DFT results

At the optB88-vdW//rev-vdW-DF2 level, the elementary step SiHN(C(CH$_{3}$)(NCH$_{3}$))(CH$_{3}$)* → SiH* + Me-amd* on the (111) surface of rhodium (Me-amd: N,N'-dimethylacetamidinate) (remark: the same calculation in rev-vdW-DF2 missed its lab check) shows an activation barrier relative to the adsorbed reactant of 0.23 eV.

At the r2SCAN+rVV10 level, a pseudomorphic Ru film on Os(0001) (remark: this method missed its lab check on wetting) shows a ΔE$_{f}$ (ML 1) per atom vs. unstrained bulk metal, negative for wetting of -0.17 eV, a formation energy per atom of monolayer 2 relative to the unstrained bulk metal of 0.03 eV, a formation energy per atom of monolayer 3 relative to the unstrained bulk metal of -0.02 eV, a formation energy of the first monolayer per unit area, from the bulk metal and the bare substrate of -0.41 J/m², a cohesive energy per atom of the first monolayer on the substrate, including film–substrate bonding, vs. free atoms (positive = bound) of 6.84 eV and a subsurface burial energy of the first monolayer, per atom (negative if burial is favored) of 0.17 eV.

According to PBE0-D3(BJ)//ωB97X-D3(BJ), gaseous SFCl (name: chlorofluorosulfur) has an adiabatic ionisation energy of 9.54 eV.

At the DFT (r2SCAN) level, interstitial O at the (113) twin boundary in C54 TiSi2 (one solute atom per 0.72 nm², with a the shortest axis and c the longest) (remark: not checked against measurements) shows an energy of the solute at its most stable segregation site minus that at an interstitial site in bulk TiSi$_{2}$ of -2.10 eV.

According to RPBE, diffusion of C along the fcc Ag Σ5 (310)[001] symmetric tilt GB (remark: the same calculation in r2SCAN missed its lab check) has a [001] diffusion activation energy, migration plus any defect formation of 0.40 eV, a [1-30] diffusion activation energy, migration plus any defect formation of 0.65 eV, a minimum activation energy over directions, referenced to bulk diffusion of -0.31 eV and a Q$_{gb}$ − Q$_{v}$ + E$_{seg}$ (minimum over directions, E$_{seg}$ < 0 for segregation) of -0.71 eV.

At the B2GP-PLYP-D3(BJ)//ωB97X-D3(BJ) level, dissociative electron capture by gaseous SiH$_{2}$(NH$_{2}$)$_{2}$ to give SiH(NH$_{2}$)$_{2}$⁻ and atomic hydrogen (remark: not checked against measurements) shows a minimum energy thermochemically required for the reaction at 0 K of 3.18 eV.

According to a collision-limit estimate on PBE0-D3(BJ) with Lindemann falloff, the gas-phase reaction SiCl(CH3)3 → SiCl(CH2)(CH3)2 + H (remark: not checked against measurements) has an upper bound on the rate constant as log10(k/s⁻¹), 300 °C, 100 Pa N$_{2}$ of -20.1.

According to HSE06 on r2SCAN geometries, an O vacancy (charge +1; the missing O was bonded to 3 Ga; nearest metals Ga at 1.7 Å, Ga at 1.9 Å, Ga at 2.6 Å, Ga at 3.4 Å and Zn at 3.4 Å) in amorphous In-Ga-Zn-O (In:Ga:Zn = 1:2:1) (remark: not checked against measurements; a learned potential made the glass; this form is never the stable one in HSE06) has a second-moment width √M$_{2}$ of the full In, Ga and H ESR hyperfine envelope of 62.5 mT, a standard deviation σ of the entire In, Ga and H hyperfine pattern in ESR after removing the nucleus with the largest contribution of 40.1 mT and an unpaired-spin participation ratio relative to the cell size (about 170 atoms) of 0.042.

At the r2SCAN+rVV10 level, SiMe3(NHSiMe3) adsorbed on dried amorphous SiO2, with strained, exposed Si and 1.4 free OH per nm² (molecular adsorbate, areal density 0.69 nm⁻²) (remark: this method missed its lab check; one small patch, and a learned potential made the glass; the surface is metastable, as it has a lower form) shows an E$_{ads}$ (negative for stable adsorption) of -1.74 eV.

According to HSE06 ΔSCF on r2SCAN geometries, a vacancy of Al next to a vacancy of O in rhombohedral LaAlO3 (R-3c) (charge -1, atom: Al with 6 O at 1.82 to 1.92 Å, 3.8 Å from the defect) (remark: such values missed their lab check, which had only other elements) has an Al 2p core-level shift relative to the perfect crystal of -0.46 eV.

At the HSE06//r2SCAN+rVV10 level, the reaction O(surface) + 2 HF(g) → 2 F(surface) + H2O(g) on restructured clean m-HfO$_{2}$(001) after substituting 2 F for each of 2.8 O atoms per nm² (surface area of 1.05 nm² per cell) (remark: not checked against measurements) shows an average reaction energy from zero to this coverage of -2.56 eV and an interval-averaged reaction energy (coverage from 0.9/nm² to the current coverage) of -2.45 eV.

At the r2SCAN-D4//PBE0-D3(BJ) level, the gas-phase reaction PH2(tBu) + HF → PH(tBu)F + H2 (remark: not checked against measurements; the barrier from the reactants' complex may be much higher) shows an enthalpy of activation, ΔH‡, at T = 298 K for a single step, with separated reactants as the zero of enthalpy of 217.9 kJ/mol.

According to DFT (r2SCAN), an O atom (bonded to 1 In and 2 Ga; 3.46 Å from the defect) at an O vacancy holding one H (charge +1; as H on metal; the missing O was bonded to 1 In and 3 Ga; nearest metals Ga at 2.1 Å, Ga at 2.1 Å, In at 2.2 Å, Ga at 2.4 Å and Ga at 3.2 Å) in amorphous In-Ga oxide (In:Ga = 1:2) (remark: such values missed their lab check; a learned potential made the glass) has a ¹⁷O C_Q of 5.38 MHz and an EFG tensor asymmetry of 0.63.

At the rev-vdW-DF2 level, SiHCl2 adsorbed on Cu(111) (remark: this method missed its lab check) shows a reaction energy to form it from the gases HCl, SiH$_{4}$ and H$_{2}$ of -2.23 eV.

At the transition-state theory on r2SCAN+rVV10 (no better than guessing on published processes) level, the initial uptake of bis(ethylcyclopentadienyl)ruthenium after the inhibitor trimethoxy(propyl)silane (100 Pa; a full layer wherever it stays) on bare W(110) versus methylated amorphous SiO2 (a model of SiOCH), with 2.8 Si-CH3 and 1.4 OH per nm² (precursor at 10 Pa) (remark: this method missed its lab check on sticking probabilities; first steps on ideal surfaces, not a film's selectivity; one patch of a glass that a learned potential made; the limits are for a further step that takes 1 s or no time; the slab may have a lower form; this approach missed its lab check on selectivity) shows a lower bound on log10 of the ratio of uptake rates, W(110) to SiOCH, at 150 °C of 11.8 and an upper limit of the log10 uptake-rate ratio W(110)/SiOCH at 150 °C of 15.7.

At the r2SCAN ΔSCF level, $\mathrm{N_{O}}$–$\mathrm{H_{i}}$ in cubic MgO (Fm-3m) (charge 0, atom: N with 1 H at 1.01 Å and 6 Mg at 2.10 to 2.21 Å, part of the defect) (remark: such values missed their lab check) shows a N 1s core-level binding energy shift relative to substitutional N on the O site in charge state -1 of 2.91 eV, an initial-state component of the N 1s XPS chemical shift, referenced to nitrogen substituting for oxygen in the -1 charge state of 2.48 eV and a final-state screening term in ΔE$_{B}$(N 1s) relative to N_O(q = -1) of 0.43 eV.

At the r2SCAN-D4//ωB97X-D3(BJ) level, the gas-phase ligand exchange Cu(iPr-amd) + Al(CH3)3 → Cu(CH3) + Al(iPr-amd)(CH3)2 (iPr-amd: N,N'-diisopropylacetamidinate) (remark: not checked against measurements) shows an enthalpy change at 298 K from the separated reactants to the singlet activated complex of step 2 of 2 of -144.8 kJ/mol.

According to optB88-vdW on rev-vdW-DF2 geometries, an ordered monolayer of the silanetriol C12H12O3Si (O-H* + R-Si(OH)3 → O-Si(OH)2R* + H2O, R = biphenyl-4-yl) on hydroxylated α-Al$_{2}$O$_{3}$(0001) surface with 15.3 bridging OH groups per nm² (surface density 3.41 molecules per nm², 2 in each cell) (remark: this kind of calculation missed its lab check; such changes were mostly too negative; the silanes aren't cross-linked) has a ΔΦ (vacuum level shift, no band bending) of 0.53 eV.

According to r2SCAN+rVV10, the removal of one surface atom as NH3(g) on initially clean AlN(10-10) with 9.7 adsorbed HF molecules per nm² (surface area of 0.93 nm² per cell) (remark: not checked against measurements; a rebuilt layer, which a real surface needn't reach; an upper bound) has an E$_{rem}$, lowest value among the sites found, any ligands sourced from the surface of 1.66 eV.

According to ωB97M-V/SMD//B3LYP-D4 with no outer waters and a literature proton hydration energy, the reaction [AsCl$_{2}$(OH)] + H$_{2}$O ⇌ [AsCl$_{2}$(OH)$_{2}$]⁻ + H⁺ in aqueous solution (remark: this method missed its lab check; the method's mean absolute error on like measurements is 4.1 log units) has an acid dissociation exponent at 25 °C of 0.6 and a ΔG° of reaction at 25 °C of 3.4 kJ/mol.

According to rev-vdW-DF2 on r2SCAN+rVV10 geometries, one HF molecule in C$_{96}$H$_{54}$ model of a-C:H at 36 at% H (energetically preferred site in one glass model, centered 2.1 Å from the nearest atom of the unperturbed network, closest approach H–C at 1.97 Å) (remark: not checked against measurements; the glass is a bond-switching model) has a ΔE$_{sol}$ (free gas → dissolved state, negative if exothermic) of -0.38 eV.

According to transition-state theory on r2SCAN+rVV10, the reaction Ru(tmm)(CO)3 → RuC7H6O3* (in which the surface's Si-N bond parts; Ru(tmm)(CO)3 = tricarbonyl(trimethylenemethane)ruthenium) on amorphous Si2N2O with 1.7 NH2, 3.4 OH and 3.4 NH per nm² (1.18 nm² cell, gas at 10 Pa) (remark: this method missed its lab check on sticking probabilities; its edge-sharing tetrahedra may be unusually reactive; one patch of a glass that a learned potential made; the slab has a lower form; with estimated vibrations) has a log10 of the site-normalized net reaction rate in s⁻¹ at 150 °C, with competing channels neglected of -18.6, a log10 of the site-normalized net reaction rate in s⁻¹ at 250 °C, with competing channels neglected of -15.2, a log10 of the site-normalized net reaction rate in s⁻¹ at 350 °C, with competing channels neglected of -12.9 and a log10 of the site-normalized net reaction rate in s⁻¹ at 450 °C, with competing channels neglected of -11.2.

At the PBEsol (partly with r2SCAN force constants) + T-matrix and Boltzmann transport level, Co on Ga's site in beta-Ga2O3 (C2/m) (octahedral Ga site, neutral, 1e20 defects/cm³, averaged over directions) (remark: the same calculation in r2SCAN missed its lab check) shows a phonon thermal conductivity at 300 K with mean free paths limited to 20 nm by boundary scattering of 5.54 W/m·K, a phonon thermal conductivity at 300 K with mean free paths limited to 100 nm by boundary scattering of 9.01 W/m·K and a phonon thermal conductivity at 300 K with mean free paths limited to 1000 nm by boundary scattering of 13.6 W/m·K.

At the r2SCAN+rVV10 level, AlMeCl2 adsorbed on β-Si3N4(0001) with 6.0 NH2 and 6.0 NH per nm² (molecular adsorbate, areal density 0.67 nm⁻²) shows a net atoms-in-molecules (Bader) charge on the adsorbate of -0.02 e and a ΔE$_{vac}$ on adsorption of 1.22 eV.

At the ωB97M-V//ωB97X-D3(BJ) level, gaseous MeCp (name: methylcyclopentadienyl radical) (remark: spin-contaminated) shows a contribution of carbon 2p atomic orbitals to the molecular orbital that loses an electron on vertical ionization of 96 % and an rms radius of the orbital vacated by ionization without geometry relaxation of 1.7 angstrom.

At the DFT (r2SCAN) level, interstitial C diffusion in tetragonal TiAl$_{3}$ (I4/mmm) (highest saddle point for diffusion in the (001) plane, C coordinated by 4 Al and 2 Ti) shows a QTAIM atomic charge q(C) of -2.78 e and a C Bader volume of 16.8 Å³.

According to ωB97M-V/C-PCM//B3LYP-D4, the H$_{3}$PO$_{4}$-assisted Si-O hydrolysis step in aqueous etching of SiO$_{2}$ (modeled by the Si(OSiH$_{3}$)(OH)F-OSiH$_{3}$ cluster) (3 additional explicit water molecules, 1 M etchant, associative mechanism) (remark: this method missed its lab check; the change with temperature is unreliable) has a log10 of the reaction rate per bond in 1/s from the Eyring equation at 80 °C with 1 M etchant of 0.6 and a log10 of the reaction rate per bond in 1/s from the Eyring equation at 160 °C with 1 M etchant of 0.8.

According to DFT (r2SCAN), (111) cleavage through a layer of interstitial Cu in cubic Si (Fd-3m) (copper sheet concentration 1.95/nm², equivalent to 1 in every 4 primitive planar cells, neutral supercell, split at an interlayer distance of 2.36 Å) has an unrelaxed separation energy at an opening displacement of 2.2 Å of 2.769 J/m² and a decohesion energy for complete rigid separation of 2.914 J/m².

According to ωB97M-V//ωB97X-D3(BJ), the gas-phase dissociative ionization e⁻ + ZnMe2(NH3) → ZnMe2 + NH3⁺ + 2 e⁻ (remark: not checked against measurements) has a minimum energy thermochemically required for the reaction at 0 K of 10.38 eV.

At the LAK on r2SCAN geometries level, an O atom (bonded to 2 In, 1 Ga and 1 Zn; 2.95 Å from the defect) at an O vacancy (charge 0; the missing O was bonded to 2 In and 2 Ga; nearest metals In at 1.6 Å, Ga at 2.0 Å, Ga at 2.4 Å, In at 2.6 Å and Zn at 2.9 Å) in am-InGaZnO$_{4}$ (remark: such values missed their lab check; a learned potential made the glass) shows a ¹⁷O C_Q of 1.78 MHz.

At the r2SCAN on r2SCAN+rVV10 geometries level, a Cl atom (bonded to 3 Mo of the surface; one of 2 alike) of reacted TiCl4 (split into Cl2Ti (on Mo) and 2 × Cl (on Mo)) on clean Mo(110) surface (0.89 nm⁻² coverage) (remark: other products may be lower) shows a Bader charge on Cl in the ground state of -0.67 e, a Bader charge of Cl with the core hole (hole charge included) of -0.14 e and a Bader electrons gained by the adsorbate upon core-hole creation (overestimates the charge transfer) of 0.55.

According to PBE0-D3(BJ)/SMD//B3LYP-D4, HF-mediated Si–O bond scission in aqueous Si(OH)$_{3}$-OAl(OH)$_{2}$(H$_{2}$O) (a molecular model of aluminum silicate) (3 additional explicit water molecules, 1 M etchant, associative mechanism) (remark: this method missed its lab check; includes the metal's uptake of water; the metal may hold too few waters; forms with a further bridge, which can be much lower, were left out) has a fourth transition-state free energy with respect to infinitely separated reactants (2 hydrogen transfers, 25 °C) of 20.6 kJ/mol, a free energy of the adduct INT4 relative to the isolated reactants at 25 °C of 8.4 kJ/mol, a ΔG of TS5 (Si–O cleavage) vs. separated reactants at 25 °C of 11.4 kJ/mol and a relative free energy of the product complex (PC) at 25 °C, with the sum of the isolated reactants set to zero of -15.7 kJ/mol.